| compound | symmetry | case | functional | remark | smallest-magnitude principal value of the ⁹¹Zr hyperfine tensor [MHz] | intermediate-magnitude principal value of the ⁹¹Zr hyperfine tensor [MHz] | largest-magnitude principal value of the ⁹¹Zr hyperfine tensor [MHz] |
|---|---|---|---|---|---|---|---|
| monoclinic ZrO2 | P21/c | C on O's site next to Sr on Zr's site, charge -1, spin 1/2, on the O site with 3 Zr at a mean 2.09 Å, about C1 symmetry, nucleus: Zr with 6 O at 2.04 to 2.32 Å and 1 C at 2.27 Å, 2.27 Å from the atom with the most spin | HSE06 | the isotropic part is numerically unsure by about 3 MHz; the isotropic part lacks core polarization | 11.0 | 14.3 | 15.0 |